First-principles data

silicon-doped ZrO2 in the polar Pca2_1 phase, Si on 6.25% of cation sites, (001) epitaxial film, -2% biaxial strain, alloy modeled by one Zr30Si2O64 SQS; r2SCAN+rVV10; average volume per cation 32.97 Å³; d_polar, anion average, referenced to fluorite sites 0.234 angstrom; average in-plane stress (positive = tensile, negative = compressive) -8.4 GPa
polar orthorhombic ZrO2 (space group Pca2_1) with 3.12% of the cations replaced by Ga and 3.12% by Nb, zero stress, single Zr30GaNbO64 SQS cell, homogeneous polarization switching with polar and spacer layers interchanged; r2SCAN+rVV10 (remark: the band's highest image may be no saddle; another path to the same state is lower); volume per cation at the transition state 36.54 Å³; computed energy gap (at the transition state) 4.08 eV
Zn/O co-substituted B1-GaN (Zn on 2.08% of cation sites, O on 2.08% of anion sites), stress-free, Ga47ZnN47O SQS supercell, one configuration; r2SCAN+rVV10; average volume per cation 18.68 Å³
HfO2:Gd (Pca2₁, 12.5% cation-site substitution, 3.12% of O sites vacant for charge balance), (111) epitaxial film, +2% biaxial strain, alloy modeled by one Hf28Gd4O62 SQS; r2SCAN+rVV10; average volume per cation 34.73 Å³; d_polar, anion average, referenced to fluorite sites 0.220 angstrom; average in-plane stress (positive = tensile, negative = compressive) 5.5 GPa
antipolar orthorhombic (Pbca) ZrO2 doped with 6.25 cat.% Ce, epitaxially strained to the (001) plane of the polar phase at -1% biaxial strain, in its own lowest-energy orientation, single Zr30Ce2O64 SQS; r2SCAN+rVV10; average volume per cation 33.85 Å³; average in-plane stress (positive = tensile, negative = compressive) -3.1 GPa
tin-doped ZrO2 in the polar Pca2_1 phase, Sn on 6.25% of cation sites, zero stress, single Zr30Sn2O64 SQS cell, homogeneous polarization switching with polar and spacer layers interchanged; r2SCAN+rVV10 (remark: another path to the same state is lower); volume per cation at the transition state 36.20 Å³; computed energy gap (at the transition state) 4.67 eV
layered hexagonal AlN alloyed with Zn and W (25% and 8.33% of the cation sublattice, respectively), flat layers imposed, stress-free, Al32Zn12W4N48 SQS supercell, one configuration; r2SCAN+rVV10 (remark: an electronic state is unsure); average volume per cation 20.84 Å³; c/a lattice parameter ratio 1.285; net cell spin moment with initial moments aligned parallel 1 Bohr magnetons
antipolar orthorhombic Pbca ZrO2 with a gadolinium cation fraction of 6.25% and a compensating oxygen-vacancy concentration of 1.56% of O sites, epitaxially strained to the (001) plane of the polar phase at -1% biaxial strain, in its own lowest-energy orientation, single Zr30Gd2O63 SQS; r2SCAN+rVV10; average volume per cation 33.82 Å³; average in-plane stress (positive = tensile, negative = compressive) -3.1 GPa